DFT results

r²SCAN+SOC gives Y4Te2SeS4 (space group C2/m, #12) a r2SCAN gap with the coupling of 1.61 eV. r²SCAN+rVV10 predicts that Tl2CdSiTe4 (space group I-42m) has a mean Bader charge (Tl) of 0.49 e, a mean Bader charge (Cd) of 0.60 e, a mean Bader charge (Si) of 0.83 e and a mean Bader charge (Te) of -0.60 e. r²SCAN+U+rVV10 predicts that RbNaMnCl4 (space group P21/m, #11) has an electron mass (at 6° from the normal to the bc plane) of 0.52 m_e, an electron mass (along b) of 0.54 m_e and an electron mass (at 6° from c) of 0.60 m_e. r2SCAN meta-GGA predicts that RbPrBeF6 (space group P21/m, #11) (remark: 4f levels left out) has an energy above hull of 2 meV/atom and a density of 4.31 g/cm³. r2SCAN meta-GGA predicts that Y3Ag2Sn (space group Cmmm, #65) has an electrons per atom (filled shells, Sn 5p) of 3.2 and a band centre from the Fermi level (filled shells, Sn 5p) of -2.43 eV. r²SCAN+rVV10 gives La4SnAsS2 (space group P2/m, #10) a reflectance (450 nm) of 32 %, a reflectance (550 nm) of 29 %, a reflectance (633 nm) of 31 % and a reflectance (650 nm) of 31 %. r2SCAN meta-GGA gives YIrGaAl4 (space group P4/mmm, #123) (remark: metallic, and in good metals electrons carry most of the heat) a bulk over shear modulus of 1.46, a longitudinal sound speed of 5.78 km/s, a transverse sound speed of 3.46 km/s, a mean sound speed of 3.83 km/s, a Debye temperature of 435 K and a minimum lattice thermal conductivity of 1.0 W/(m K). r2SCAN meta-GGA gives Ti3PbC2 (space group P63/mmc, #194) a nearest neighbours (Ti–C) of 2.09 Å and a nearest neighbours (Ti–Pb) of 3.04 Å.